Computed values

- BaV3O8 in P21/m: DFT-HSE06 theoretical gap between filled and empty levels 2.797 eV, largest spin moment on one atom 0.763 μB
- 413 MAX phase Ti$_4$AlN$_3$: N12 theoretical gap between filled and empty levels 0.000 eV
- CaPdBN in P4/nmm: vdW-DF-cx theoretical gap between filled and empty levels 0.000 eV
- Cu2ZnGeS2Se2 in Pmn21, I substituting for S (site 1 of 2), 25% I: DFT-r2SCAN theoretical gap between filled and empty levels 0.000 eV
- Ga$_{15}$SeN$_{16}$ in R3m: DFT-PBEsol theoretical gap between filled and empty levels 0.282 eV
- SrH$_4$O$_2$Cl$_2$ in C2/c, S substituting for Cl, 1 in 8: RS-DDH theoretical gap between filled and empty levels 3.877 eV, net spin moment of the cell 1 μB, largest spin moment on one atom 0.529 μB
- Ga$_3$AlN$_3$P in R3m, C substituting for N, 1 in 12: DFT-r2SCAN theoretical gap between filled and empty levels 0.190 eV
- HfNiSi in R-3m, Zr substituting for Hf (10-fold site), 25% Zr: MN15-L theoretical gap between filled and empty levels 0.152 eV